{"formula": "a-SiO2, 1.4 free OH per square nanometre", "case": "reaction Si* + 2 Al(C2H5)3(g) → [2 Al in Si's place, with 2 C2H5 adsorbed]* + Si(C2H5)4(g) at a top Si atom (originally bonded to 4 O), 1.45 nm² cell", "xc": "HSE06-D3(BJ)//r2SCAN+rVV10", "remark": "not checked against measurements; a state may be metastable; another Si also takes a fifth neighbour, which the equation doesn't show; one patch of a glass that a learned potential made; the site is in a strained three-membered ring; the surface is metastable, as it has a lower form", "conversion reaction energy [eV]": -5.50}
{"formula": "unpassivated CaO(100) surface", "case": "reaction Ca* + SiF4(g) → [1 Si in Ca's place, with 2 F adsorbed]* + CaF2(g) at a top Ca atom (originally bonded to 5 O), 1.37 nm² cell", "xc": "RPBE//r2SCAN+rVV10", "remark": "not checked against measurements", "conversion reaction energy [eV]": 0.10}
{"formula": "bare CoO(100)", "case": "reaction Co* + TaCl5(g) → [1 Ta in Co's place, with 3 Cl adsorbed]* + CoCl2(g) at a top Co atom (originally bonded to 5 O), 1.42 nm² cell", "xc": "rev-vdW-DF2//r2SCAN+rVV10", "remark": "not checked against measurements; a structure isn't fully relaxed; its electronic state is in doubt", "conversion reaction energy [eV]": -2.69}